Computed values

Compound; Space group; System; Method; Remark; Result
MnFe; Pmmn; -; WC; -; mean density of states in a window of roughly ±0.4 eV centred on EF 1.209 states/eV per atom
In2Ga2N3As; Pmm2; +3.6% biaxial strain in the (010) plane; r²SCAN; -; "maximum distance from N to its first-shell neighbors 2.209 Å; εzz (z normal to the (010) plane) -2.506 %"
Li2CuPS4; I-4; -; DFT-LDA; -; direction-averaged hole mass mh (harmonic mean) 1.028 m_0
Ag₂HgGeS₃Te; Cm; under biaxial strain of -1.5% in the (001) plane; optPBE-vdW; -; atomic volume 25.8 Å³/atom
La3GeTe2; P-3m1; -; r²SCAN; -; "crystallographic density Dx 6.163 g/cm3; ⟨dNN⟩ 3.163 Å; unit-cell parameter a 4.530 Å; unit-cell parameter c 11.29 Å; ⟨dNN⟩ (La site, 6-fold coordination) 3.225 Å"
Mg3O2Se; Immm; -; PBEsol+D3(BJ); doubtful; "average high-frequency dielectric constant 4.629; orientationally averaged refractive index in the long-wavelength limit 2.151"
Ca₂TaN₃; C2/c; -; PET-OMat-S+D3(BJ) (machine-learned potential); -; E_f -1.41 eV atom⁻¹
ordered Cd₀.₈Zn₀.₂Se₀.₄Te₀.₆; R3m; -; r²SCAN; -; lowest ω_opt(Γ) (< 0 if imaginary) 21.98 1/cm
AlB2-type YB₂; P6/mmm; -; RPA@r2SCAN; -; E_f -0.65 eV atom⁻¹
SrPdH₄; Immm; +4.5% [001]/[100] shear strain; r2SCAN+rVV10; -; "E_strained − E_unstrained 0.880 meV per atom; shear stress 0.513 GPa"
ordered Sr₀.₅Ca₀.₅C₂N₂S₂; C2; -; HSE; -; calculated E_gap 4.81 eV
Nb₂IrPt₅; I4/mmm; -2% strain applied along the [100] axis; GGA-PBEsol; -; "mean density of states in a window of roughly ±0.2 eV centred on EF 0.943 states/eV per atom; E_strained − E_unstrained 7.071 meV per atom; uniaxial tensile stress (negative in compression) -7.717 GPa"
LaZnGe₃; I4̄m2; -; r²SCAN; -; ρ × λ parallel to the c axis 16.36 10⁻¹⁶ Ω m²
D019 MoIr₃; -; under biaxial strain of +1.5% in the (0001) plane; PET-OMat-S (machine-learned potential); without LO-TO splitting; highest optical phonon frequency at Γ 209 1/cm
GaS; Fmm2; -; rVV10; -; lowest ω_opt(Γ) (< 0 if imaginary) 66.70 1/cm
Ta2W3C5; Amm2; -; MACE-MPA-0 (machine-learned potential); -; lowest ω_opt(Γ) (< 0 if imaginary) 109.7 1/cm
CdSnS₂; R3̄m; same cell size and shape as PbSnS₂; HISS; -; calculated Eg^dir 1.190 eV
double perovskite Sr₂AlNbO₆; -; biaxially strained by +3% in the (111) plane, cell otherwise fixed; HSE06+BSE; -; "lowest direct exciton binding energy 0.715 eV; n at 589 nm including e–h interaction 2.192"
ordered CsNa₀.₇₅Li₀.₂₅Se; I4̄2m; -; r²SCAN; -; "average high-frequency dielectric constant 3.807; orientationally averaged refractive index in the long-wavelength limit 1.951; birefringence (ne − no) -0.019"
Zn₆TiO₈; Fm3̄m; -; SevenNet-l3i5 (machine-learned potential); -; bulk modulus B0 148 GPa
AgAuAl₂S₄; I4̄; -; B1WC; -; atomic volume 20.4 Å³/atom
GaAl₅As₆; P3m1; -; r²SCAN; -; "crystallographic density Dx 3.959 g/cm3; ⟨dNN⟩ 2.457 Å; unit-cell parameter a 4.014 Å; unit-cell parameter c 19.66 Å; ⟨dNN⟩ (As site, 4-fold coordination) 2.458 Å"
BaSrHgP₂; Cmc2₁; -; HSE; -; calculated Eg^dir 1.028 eV
YScSb₂; R3̄m; -; GGA-PBEsol; -; "mean density of states in a window of roughly ±0.2 eV centred on EF 0.172 states/eV per atom; Fermi velocity averaged over the Fermi surface 7.159 10⁵ m/s; shear modulus (VRH average) 37.80 GPa; aggregate Young's modulus Y (VRH) 95.88 GPa; C11 116.9 GPa; C12 36.73 GPa"